When Ba-doped monoclinic Hf0.5Zr0.5O2 (P21/c) with Ba on 6.25% of cation sites and charge-compensating vacancies on 3.12% of O sites (clamped to the polar phase's (111) plane at +2% biaxial strain, in its own lowest orientation, one quasi-random Hf15Zr15Ba2O62 cell) is calculated with HSE06 on r²SCAN+rVV10 geometries (remark: not checked against measurements), the calculated bandgap energy (counting any defect levels) is 5.44 eV.
When the reaction GeH2(g) + H* → GeH3* (insertion in a surface bond) at a surface Ge atom on hydrogen-covered germanium (110) surface (1.36 nm² cell) is calculated with HSE06-D3(BJ)//r²SCAN+rVV10 (remark: not checked against measurements), the adsorption energy prior to reaction, negative for binding is -1.03 eV and the reaction energy from separated reactants to product is -2.39 eV.